Simulation summary

With r2SCAN for the defects, against the other code's G0W0 band edges, we obtain for monoclinic Sn3Ca2O8 [C2/m, no. 12] a p-type doping limit above G0W0's valence-band top of 2.01 eV and a n-type doping limit below G0W0's conduction-band bottom of -0.31 eV. Calculations on polar orthorhombic ZrO2 with r2SCAN for the defects, against the other code's G0W0 band edges yield a p-type doping limit above G0W0's valence-band top of 1.39 eV and a n-type doping limit below G0W0's conduction-band bottom of 0.05 eV. With r2SCAN for the defects, against the other code's G0W0 band edges, we obtain for X2 phase Y2SiO5 a p-type doping limit above G0W0's valence-band top of 1.75 eV and a n-type doping limit below G0W0's conduction-band bottom of 0.68 eV. Calculations on La2W3O12 [C2/c] with r2SCAN for the defects, against the other code's G0W0 band edges yield a p-type doping limit above G0W0's valence-band top of 2.70 eV. Calculations on palmierite-type Sr3P2O8 with r2SCAN for the defects, against the other code's G0W0 band edges yield a p-type doping limit above G0W0's valence-band top of 2.02 eV and a n-type doping limit below G0W0's conduction-band bottom of 2.48 eV. With r2SCAN for the defects, against the other code's G0W0 band edges, we obtain for Ca10Si3O12(SO4)3F2 [P-6] a p-type doping limit above G0W0's valence-band top of 2.77 eV and a n-type doping limit below G0W0's conduction-band bottom of 3.55 eV. Calculations on β-TiBa2O4 with r2SCAN for the defects, against the other code's G0W0 band edges yield a p-type doping limit above G0W0's valence-band top of 1.60 eV and a n-type doping limit below G0W0's conduction-band bottom of 0.53 eV. With r2SCAN for the defects, against the other code's G0W0 band edges, we obtain for CaBiO3 [R3] a p-type doping limit above G0W0's valence-band top of 1.31 eV and a n-type doping limit below G0W0's conduction-band bottom of 1.68 eV.